First-principles data

With PET-OMat-S (machine-learned potential), we obtain for CrSr₃N₃ in P6₃/m (uniaxial [1-100] strain of +2%) a strain energy Es of 0.938 meV atom⁻¹ and an axial stress under uniaxial loading (tensile positive) of 0.703 GPa. With GFN1-xTB (tight binding), we obtain for spinel ZnGa2O4 in Fd-3m (+1.2% uniaxial strain along [111]) a strain energy Es of 0.638 meV atom⁻¹ and an axial stress under uniaxial loading (tensile positive) of 1.517 GPa. With MACE-MPA-0 (machine-learned potential), we obtain for HgAg₂Ni in C2/m (biaxially strained by +1.6% in the (100) plane, cell otherwise fixed) a strain energy Es of 5.696 meV atom⁻¹ and a mean in-plane stress σ∥ (positive = tensile) of 3.174 GPa. Calculations on InN (-1.5% biaxial strain parallel to (0001)) with PET-OMat-S+D3(BJ) (machine-learned potential) yield a strain energy Es of 5.399 meV atom⁻¹ and a mean in-plane stress σ∥ (positive = tensile) of -3.739 GPa. Calculations on PtSn4-type Sn₄Ir (biaxially strained by +1.5% in the (001) plane, cell otherwise fixed) with MACE-MPA-0 (machine-learned potential) yield a strain energy Es of 4.847 meV atom⁻¹ and a mean in-plane stress σ∥ (positive = tensile) of 2.096 GPa. With GFN1-xTB (tight binding), we obtain for NiCo₂Si₆ in I4/mmm (uniaxial [110] strain of -1%) a strain energy Es of 0.106 meV atom⁻¹ and an axial stress under uniaxial loading (tensile positive) of -0.457 GPa. Calculations on Co₆WTa in P4/mmm (uniaxial [110] strain of -2.4%) with PET-OMat-S (machine-learned potential) yield a strain energy Es of 8.046 meV atom⁻¹ and an axial stress under uniaxial loading (tensile positive) of -9.366 GPa. With PET-OMat-S (machine-learned potential), we obtain for W₂TaO₈ in Amm2 (uniaxial [010] strain of -0.8%) a strain energy Es of 0.855 meV atom⁻¹ and an axial stress under uniaxial loading (tensile positive) of -2.876 GPa. With SevenNet-l3i5+D3(BJ) (machine-learned potential), we obtain for BC8 C (-2.4% biaxial strain parallel to (110)) a strain energy Es of 15.96 meV atom⁻¹ and a mean in-plane stress σ∥ (positive = tensile) of -19.84 GPa. With PBE+D3(BJ), we obtain for ordered Mg₀.₇₅Zn₀.₂₅O in R-3m (uniaxial [11-20] strain of -1%) a strain energy Es of 0.917 meV atom⁻¹ and an axial stress under uniaxial loading (tensile positive) of -2.916 GPa. With PBE+D3(BJ), we obtain for WS₂ in P6₃/mmc (+4.5% biaxial strain parallel to (0001)) a strain energy Es of 60.40 meV atom⁻¹ and a mean in-plane stress σ∥ (positive = tensile) of 11.59 GPa. With PBEsol, we obtain for AgKBr₂ in P-3m1 (+1.5% biaxial strain parallel to (0001)) a strain energy Es of 1.670 meV atom⁻¹ and a mean in-plane stress σ∥ (positive = tensile) of 0.663 GPa.